Relaxed structures from a DFT study of the In vacancy at the P core of the Lomer edge dislocation in InP (F-43m)

They can include metastable forms and reference structures, such as a clean host or a free molecule. Learned potentials proposed many of the starting structures, and made any amorphous part.

The defect in the dipole's cell (In279P280, net moment 0.7 μB), relaxed in r2SCAN:
559
Lattice="20.6708 -20.9767 -2.0937 20.6722 20.9767 2.0832 0 0 16.707" pbc="T T T"
In 13.028 -12.566 -0.059
P 15.135 -11.201 -0.058
In 20.638 -18.752 -0.006
P 22.814 -17.261 -0.006
P 18.634 -17.207 -0.002
In 21.244 -12.778 -0.008
In 25.385 -12.806 -0.006
In 17.183 -12.655 -0.01
P 27.545 -11.353 -0.001
P 23.33 -11.266 -0.004
P 19.255 -11.211 -0.012
P 11.022 -11.086 -0.04
In 8.951 -6.905 -0.023
In 13.093 -6.905 -0.023
In 17.176 -6.846 -0.015
In 21.2 -6.74 -0.006
In 25.363 -6.727 0.002
In 29.59 -6.65 0.008
In 33.798 -6.65 0.008
P 11.022 -5.528 -0.021
P 6.933 -5.429 -0.019
P 15.112 -5.429 -0.018
P 19.114 -5.241 -0.009
P 23.236 -5.223 -0.002
P 27.422 -5.164 0.009
P 35.965 -5.164 0.007
P 31.694 -5.055 0.015
In 9.653 -1.219 -0.019
In 12.392 -1.22 -0.019
In 1.564 -0.762 0
In 5.721 -0.841 -0.009
In 16.323 -0.841 -0.01
In 20.48 -0.762 -0.004
In 24.694 -0.722 0.006
In 38.694 -0.722 0.001
In 28.985 -0.555 0.051
In 34.403 -0.556 0.051
P 30.576 1.548 0.181
P 32.81 1.548 0.18
In 15.172 -9.76 2.03
In 29.688 8.411 2.026
P 27.581 9.776 2.026
P 20.226 -20.206 2.086
In 18.995 -15.75 2.083
In 23.114 -15.786 2.08
P 21.098 -14.252 2.081
P 25.27 -14.314 2.083
P 17.116 -14.077 2.086
In 19.283 -9.76 2.076
In 23.359 -9.758 2.083
In 27.546 -9.799 2.088
In 11.022 -9.687 2.056
P 8.924 -8.328 2.054
P 13.12 -8.328 2.055
P 17.225 -8.304 2.054
P 25.448 -8.253 2.088
P 21.301 -8.225 2.08
P 29.619 -8.209 2.094
In 11.022 -4.12 2.069
In 7.064 -4.009 2.068
In 14.981 -4.009 2.071
In 18.895 -3.769 2.077
In 23.019 -3.733 2.085
In 27.274 -3.645 2.094
In 36.114 -3.645 2.091
In 31.694 -3.5 2.103
P 9.073 -2.571 2.07
P 12.972 -2.572 2.07
P 5.253 -2.276 2.078
P 16.791 -2.276 2.077
P 20.878 -2.223 2.081
P 25.049 -2.198 2.089
P 38.338 -2.198 2.085
P 29.371 -2.083 2.1
P 34.016 -2.085 2.099
In 8.496 2.013 2.08
In 13.551 2.012 2.08
In 4.183 2.189 2.084
In 17.863 2.189 2.08
In 22.078 2.225 2.083
In 26.231 2.277 2.091
In 37.157 2.276 2.087
P 11.023 3.209 2.084
P 6.44 3.611 2.086
P 15.605 3.611 2.083
P 19.902 3.716 2.085
P 24.082 3.77 2.086
P 27.969 4.117 2.097
P 35.418 4.115 2.095
In 8.941 8.01 2.09
In 13.105 8.01 2.09
In 17.332 8.17 2.086
In 21.473 8.2 2.08
In 25.533 8.323 2.077
P 11.023 9.603 2.095
P 15.172 9.624 2.092
P 19.386 9.711 2.085
P 23.461 9.767 2.075
In 25.541 14.131 2.07
In 17.354 14.25 2.093
In 21.517 14.238 2.082
P 23.602 15.736 2.077
P 19.48 15.754 2.088
In 30.193 3.01 2.315
In 33.194 3.008 2.314
In 31.696 5.363 3.911
In 13.059 -12.566 4.064
P 15.162 -11.185 4.108
P 11.022 -11.121 4.121
In 8.95 -6.918 4.144
In 13.094 -6.918 4.144
In 17.171 -6.859 4.139
P 11.022 -5.54 4.149
P 29.734 6.947 4.062
P 33.657 6.948 4.062
In 27.545 11.217 4.114
P 25.492 12.674 4.139
In 20.709 -18.765 4.175
P 22.861 -17.258 4.171
P 18.736 -17.207 4.176
In 21.259 -12.772 4.169
In 25.393 -12.803 4.171
In 17.203 -12.647 4.174
P 23.342 -11.26 4.173
P 27.55 -11.348 4.176
P 19.274 -11.203 4.167
In 21.199 -6.741 4.167
In 25.363 -6.728 4.176
In 29.588 -6.651 4.183
In 33.8 -6.651 4.183
P 6.934 -5.436 4.151
P 15.11 -5.437 4.153
P 19.109 -5.249 4.158
P 23.235 -5.223 4.172
P 27.42 -5.164 4.182
P 35.967 -5.165 4.18
P 31.693 -5.059 4.188
In 9.653 -1.22 4.16
In 12.392 -1.221 4.16
In 1.567 -0.764 4.172
In 5.721 -0.841 4.166
In 16.323 -0.841 4.165
In 20.478 -0.765 4.168
In 24.691 -0.723 4.173
In 38.697 -0.723 4.169
In 28.949 -0.647 4.196
In 34.439 -0.648 4.195
P 7.933 0.62 4.169
P 14.111 0.619 4.169
P 3.749 0.741 4.173
P 18.296 0.741 4.17
P 22.49 0.77 4.175
P 26.709 0.842 4.186
P 36.679 0.841 4.183
In 11.023 4.806 4.173
In 6.649 5.105 4.173
In 15.397 5.105 4.171
In 19.603 5.191 4.171
In 23.723 5.227 4.171
In 27.686 5.52 4.186
In 35.704 5.518 4.184
P 8.917 6.443 4.178
P 13.128 6.443 4.177
P 17.447 6.662 4.175
P 21.619 6.725 4.17
P 25.6 6.901 4.173
In 11.023 11.17 4.184
In 15.171 11.178 4.18
In 19.358 11.219 4.173
In 23.434 11.218 4.163
P 17.269 12.723 4.179
P 13.098 12.768 4.187
P 21.415 12.752 4.168
In 19.698 17.244 4.175
In 23.822 17.208 4.163
P 21.838 18.754 4.169
P 30.586 1.36 4.284
P 32.802 1.36 4.284
In 29.658 8.411 6.147
In 11.022 -9.707 6.212
In 15.191 -9.74 6.191
P 8.927 -8.338 6.224
P 13.118 -8.338 6.224
P 17.243 -8.288 6.226
In 11.022 -4.131 6.24
In 7.061 -4.015 6.239
In 14.983 -4.016 6.241
P 9.073 -2.581 6.244
P 12.972 -2.582 6.244
P 27.555 9.792 6.192
In 25.545 14.118 6.224
P 23.607 15.728 6.244
P 20.241 -20.213 6.261
In 23.13 -15.783 6.258
In 19.018 -15.738 6.26
P 25.282 -14.309 6.261
P 21.119 -14.243 6.26
P 17.122 -14.084 6.259
In 19.295 -9.753 6.254
In 23.367 -9.753 6.261
In 27.55 -9.795 6.266
P 21.311 -8.218 6.258
P 25.454 -8.247 6.268
P 29.62 -8.204 6.273
In 18.89 -3.781 6.25
In 23.015 -3.735 6.26
In 27.265 -3.657 6.278
In 36.122 -3.657 6.275
In 31.694 -3.509 6.282
P 5.253 -2.28 6.252
P 16.791 -2.279 6.251
P 20.871 -2.229 6.255
P 25.046 -2.199 6.263
P 38.342 -2.199 6.258
P 29.363 -2.105 6.287
P 34.025 -2.106 6.286
In 8.506 2.011 6.258
In 13.538 2.011 6.257
In 4.215 2.184 6.262
In 17.831 2.184 6.259
In 22.007 2.212 6.264
In 26.093 2.255 6.275
In 37.295 2.253 6.271
P 11.023 3.21 6.261
P 6.46 3.614 6.263
P 15.585 3.613 6.261
P 19.855 3.718 6.262
P 23.98 3.77 6.264
P 27.815 4.063 6.264
P 35.573 4.061 6.261
P 31.694 4.435 6.254
In 8.944 8.012 6.267
In 13.102 8.012 6.266
In 17.323 8.174 6.263
In 21.458 8.205 6.257
In 25.514 8.331 6.26
P 11.023 9.607 6.272
P 15.166 9.628 6.269
P 19.374 9.717 6.262
P 23.443 9.775 6.254
In 17.355 14.248 6.267
In 21.517 14.236 6.255
P 19.482 15.754 6.261
In 29.914 2.729 6.372
In 33.473 2.728 6.372
In 20.714 -18.765 8.347
P 22.865 -17.258 8.346
P 18.743 -17.204 8.347
In 21.271 -12.766 8.348
In 17.214 -12.644 8.339
In 13.136 -12.438 8.279
P 19.286 -11.199 8.344
P 11.022 -11.097 8.31
P 15.234 -11.099 8.315
In 8.946 -6.922 8.311
In 13.099 -6.922 8.312
In 17.169 -6.867 8.326
In 21.2 -6.74 8.349
P 11.022 -5.548 8.325
P 6.932 -5.438 8.326
P 15.112 -5.438 8.328
P 19.106 -5.253 8.339
In 9.653 -1.227 8.332
In 12.392 -1.227 8.333
In 1.578 -0.774 8.349
In 5.727 -0.848 8.342
In 16.317 -0.848 8.342
In 20.467 -0.774 8.345
P 7.937 0.616 8.344
P 14.107 0.616 8.344
P 3.758 0.737 8.349
P 18.287 0.737 8.346
In 15.388 5.106 8.349
In 19.587 5.194 8.349
In 23.699 5.239 8.347
In 27.685 5.499 8.343
In 35.703 5.497 8.341
In 31.694 5.805 8.342
P 21.597 6.734 8.349
P 25.593 6.893 8.345
P 29.593 7.112 8.299
P 33.796 7.111 8.298
In 23.422 11.224 8.341
In 27.526 11.237 8.275
P 25.474 12.689 8.31
P 21.405 12.759 8.346
In 19.701 17.242 8.35
In 23.827 17.196 8.336
P 21.846 18.748 8.342
In 25.4 -12.801 8.35
P 23.352 -11.254 8.352
P 27.554 -11.345 8.355
In 25.362 -6.727 8.361
In 29.588 -6.649 8.366
In 33.8 -6.649 8.365
P 23.235 -5.221 8.352
P 27.42 -5.162 8.374
P 35.968 -5.162 8.371
P 31.693 -5.056 8.375
In 24.68 -0.735 8.355
In 28.95 -0.657 8.383
In 34.438 -0.658 8.382
In 38.708 -0.735 8.35
P 22.475 0.763 8.35
P 26.69 0.834 8.36
P 36.698 0.834 8.357
In 11.023 4.807 8.351
In 6.657 5.107 8.351
P 8.922 6.446 8.355
P 13.124 6.446 8.355
P 17.434 6.667 8.352
In 11.023 11.173 8.362
In 15.167 11.181 8.359
In 19.35 11.223 8.351
P 17.263 12.729 8.358
P 13.097 12.773 8.367
P 30.576 1.36 8.457
P 32.81 1.358 8.455
P 20.236 -20.207 10.437
In 23.127 -15.783 10.434
In 19.015 -15.739 10.431
P 25.28 -14.311 10.437
P 21.116 -14.244 10.435
P 17.126 -14.076 10.43
In 19.291 -9.758 10.436
In 23.365 -9.754 10.444
In 27.549 -9.795 10.447
In 11.022 -9.661 10.378
In 15.195 -9.726 10.429
P 8.916 -8.317 10.41
P 13.128 -8.317 10.41
P 17.249 -8.28 10.432
P 21.308 -8.221 10.439
In 11.022 -4.132 10.412
In 7.063 -4.019 10.417
In 14.981 -4.02 10.419
In 18.889 -3.78 10.429
In 23.014 -3.736 10.442
P 9.073 -2.582 10.419
P 12.972 -2.583 10.42
P 5.256 -2.282 10.43
P 16.788 -2.282 10.43
P 20.87 -2.23 10.435
P 25.043 -2.2 10.448
P 38.344 -2.2 10.443
In 8.508 2.009 10.433
In 13.537 2.009 10.432
In 4.218 2.182 10.437
In 17.827 2.182 10.434
In 22.002 2.211 10.436
In 26.084 2.255 10.44
In 37.305 2.254 10.437
P 11.023 3.209 10.438
P 6.462 3.613 10.438
P 15.583 3.612 10.436
P 19.851 3.718 10.437
P 23.973 3.772 10.434
P 27.8 4.072 10.438
P 35.587 4.07 10.435
In 8.946 8.013 10.445
In 13.1 8.013 10.445
In 17.317 8.176 10.442
In 21.445 8.211 10.436
In 25.501 8.334 10.425
In 29.58 8.54 10.363
P 15.162 9.631 10.448
P 19.364 9.723 10.442
P 23.43 9.778 10.431
P 27.481 9.878 10.399
In 25.548 14.11 10.411
In 21.517 14.237 10.437
P 23.611 15.724 10.425
P 19.482 15.756 10.441
P 25.453 -8.247 10.451
P 29.62 -8.204 10.454
In 27.27 -3.646 10.468
In 36.117 -3.645 10.465
In 31.694 -3.5 10.469
P 29.367 -2.085 10.49
P 34.02 -2.086 10.489
In 29.908 2.768 10.518
In 33.479 2.765 10.516
P 31.694 4.471 10.463
P 11.023 9.61 10.45
In 17.355 14.249 10.452
In 20.698 -18.759 12.524
P 22.852 -17.257 12.522
P 18.722 -17.2 12.521
In 21.25 -12.776 12.529
In 25.388 -12.806 12.529
In 17.19 -12.653 12.522
In 13.065 -12.467 12.472
P 27.547 -11.351 12.532
P 23.335 -11.264 12.53
P 19.263 -11.209 12.526
P 15.183 -11.144 12.53
P 11.022 -11.044 12.482
In 8.95 -6.91 12.501
In 13.094 -6.91 12.501
In 17.177 -6.848 12.518
In 21.201 -6.739 12.527
In 25.367 -6.722 12.541
In 29.59 -6.645 12.545
In 33.797 -6.645 12.545
P 11.022 -5.534 12.507
P 6.932 -5.431 12.51
P 15.112 -5.432 12.512
P 19.115 -5.241 12.524
P 23.237 -5.221 12.532
In 9.653 -1.226 12.507
In 12.392 -1.227 12.508
In 1.574 -0.77 12.528
In 5.725 -0.846 12.519
In 16.319 -0.846 12.519
In 20.471 -0.77 12.524
In 24.684 -0.728 12.534
In 38.704 -0.728 12.53
P 7.936 0.617 12.52
P 14.108 0.617 12.52
P 3.755 0.739 12.526
P 18.289 0.738 12.522
P 22.48 0.769 12.526
P 26.691 0.849 12.534
P 36.697 0.849 12.531
In 11.023 4.806 12.528
In 6.655 5.106 12.528
In 15.39 5.106 12.526
In 19.589 5.193 12.525
In 23.701 5.239 12.519
In 27.682 5.516 12.507
In 35.706 5.514 12.505
In 31.694 5.895 12.502
P 8.921 6.445 12.532
P 13.125 6.445 12.531
P 17.436 6.666 12.529
P 21.6 6.733 12.523
P 25.589 6.902 12.516
P 33.818 7.15 12.459
P 29.571 7.15 12.459
In 11.023 11.173 12.542
In 15.168 11.181 12.54
In 19.351 11.223 12.534
In 23.426 11.22 12.523
In 27.521 11.251 12.514
P 17.264 12.73 12.543
P 25.468 12.698 12.516
P 13.097 12.773 12.548
P 21.408 12.756 12.527
In 19.703 17.241 12.531
In 23.828 17.196 12.514
P 21.846 18.747 12.523
P 27.425 -5.155 12.558
P 35.962 -5.154 12.556
P 31.693 -5.049 12.559
In 28.968 -0.602 12.574
In 34.42 -0.603 12.574
P 30.575 1.462 12.66
P 32.81 1.46 12.659
P 20.222 -20.204 14.612
In 23.083 -15.784 14.615
In 18.926 -15.741 14.617
P 21.052 -14.256 14.614
P 25.251 -14.318 14.615
P 17.008 -14.086 14.612
In 19.287 -9.756 14.611
In 23.361 -9.758 14.617
In 27.547 -9.799 14.621
In 11.022 -9.665 14.589
In 15.19 -9.719 14.606
P 8.922 -8.312 14.594
P 13.123 -8.312 14.595
P 17.245 -8.28 14.608
P 25.449 -8.253 14.623
P 21.305 -8.222 14.614
P 29.619 -8.209 14.627
In 11.022 -4.122 14.596
In 7.063 -4.01 14.599
In 14.982 -4.011 14.601
In 18.895 -3.77 14.611
In 23.02 -3.731 14.62
In 27.284 -3.624 14.645
In 36.103 -3.624 14.643
In 31.694 -3.482 14.646
P 9.072 -2.573 14.599
P 12.972 -2.574 14.6
P 5.253 -2.277 14.609
P 16.791 -2.277 14.609
P 20.878 -2.222 14.615
P 25.05 -2.193 14.626
P 38.338 -2.192 14.622
In 8.504 2.01 14.61
In 13.541 2.011 14.609
In 4.208 2.186 14.614
In 17.837 2.186 14.611
In 22.018 2.217 14.614
In 26.102 2.265 14.614
In 37.286 2.264 14.612
P 11.023 3.21 14.615
P 6.455 3.613 14.615
P 15.59 3.612 14.613
P 19.864 3.719 14.613
P 23.993 3.777 14.609
P 27.809 4.099 14.608
P 35.577 4.097 14.606
In 8.942 8.01 14.623
In 13.104 8.01 14.622
In 17.328 8.171 14.621
In 21.467 8.201 14.618
In 25.526 8.325 14.609
In 29.652 8.51 14.556
P 11.023 9.605 14.627
P 15.17 9.625 14.625
P 19.381 9.712 14.62
P 23.453 9.769 14.613
P 27.533 9.833 14.614
In 25.539 14.13 14.602
In 21.515 14.238 14.615
In 17.35 14.255 14.632
P 23.601 15.736 14.609
P 19.48 15.756 14.622
P 29.382 -2.047 14.672
P 34.005 -2.047 14.672
In 33.453 2.841 14.75
P 31.692 4.662 14.726
In 29.931 2.841 14.752
P 29.905 6.987 16.596
P 33.483 6.986 16.596
P 7.933 0.62 16.698
P 14.112 0.62 16.697
P 3.747 0.74 16.702
P 18.297 0.74 16.698
P 22.494 0.772 16.701
P 26.705 0.855 16.703
P 36.683 0.854 16.701
In 11.023 4.806 16.706
In 6.638 5.105 16.706
In 15.407 5.105 16.704
In 19.634 5.193 16.705
In 23.791 5.236 16.705
In 27.819 5.514 16.697
In 35.569 5.512 16.696
P 31.694 5.671 16.667
P 8.912 6.441 16.709
P 13.133 6.441 16.708
P 17.465 6.658 16.706
P 21.664 6.72 16.703
P 25.707 6.892 16.699
In 11.023 11.169 16.716
In 15.169 11.178 16.714
In 19.356 11.219 16.707
In 23.429 11.221 16.698
In 27.526 11.258 16.69
P 17.267 12.723 16.714
P 25.472 12.697 16.692
P 13.097 12.768 16.721
P 21.411 12.755 16.702
In 19.696 17.246 16.709
In 23.821 17.207 16.697
P 21.838 18.755 16.703
